Simulation summary

HSE06 predicts that Ca3GaO in Pm-3m, no. 221 (under biaxial strain of +0.8% in the (001) plane) (remark: doubtful: the k-mesh, or the interpolation on it, may be too coarse) has a volume of 22 A^3/atom.